| Compound | Space group | Case | Method | Result |
|---|---|---|---|---|
| In3SbS2 | No. 71 | pressurized to 0.5 GPa | r2SCAN | lowest optical phonon at the zone centre (negative if imaginary) -55.81 cm⁻¹ |
| RbHS | No. 87 | - | r2SCAN+D3(BJ) | lowest optical phonon at the zone centre (negative if imaginary) 50.42 cm⁻¹; mean electronic relative permittivity 3.186; long-wavelength refractive index (mean over directions) 1.785; birefringence (extraordinary less ordinary index) -0.070 |
| RhTeS2 | No. 12 | +2.4% (001) biaxial strain | HSE06 | lowest optical phonon at the zone centre (negative if imaginary) 25.84 cm⁻¹ |
| rock-salt GaTe | No. 225 | uniaxial strain ∥ [111]: -1% | LDA | lowest optical phonon at the zone centre (negative if imaginary) 92.25 cm⁻¹ |
| KAuC2 | No. 131 | - | PBEsol | lowest optical phonon at the zone centre (negative if imaginary) 25.18 cm⁻¹ |
| NaSc2BiO6 | R3 | - | HSE06 | lowest optical phonon at the zone centre (negative if imaginary) 145.2 cm⁻¹ |
| KCuCl2 | No. 122 | -1.5% (001) biaxial strain | r2SCAN | lowest optical phonon at the zone centre (negative if imaginary) 42.72 cm⁻¹; mean electronic relative permittivity 3.124; long-wavelength refractive index (mean over directions) 1.768 |
| hexagonal diamond Si | No. 194 | - | WC | lowest optical phonon at the zone centre (negative if imaginary) 90.80 cm⁻¹ |
| K2TlTaSe4 | No. 121 | -3.6% (001) biaxial strain, out-of-plane dimension fixed | r2SCAN | lowest optical phonon at the zone centre (negative if imaginary) 41.70 cm⁻¹; mean electronic relative permittivity 5.334; long-wavelength refractive index (mean over directions) 2.309; birefringence (extraordinary less ordinary index) 0.355 |
| SrCP2 | No. 166 | - | r2SCAN | lowest optical phonon at the zone centre (negative if imaginary) 102.8 cm⁻¹ |
| Co2AgAl | No. 156 | +2% strain along [1-100], no Poisson relaxation | r2SCAN | lowest optical phonon at the zone centre (negative if imaginary) 65.58 cm⁻¹ |
| L12 TiAl3 | Pm-3m | - | PET-OMat-S (machine-learned potential) | lowest optical phonon at the zone centre (negative if imaginary) 248.4 cm⁻¹ |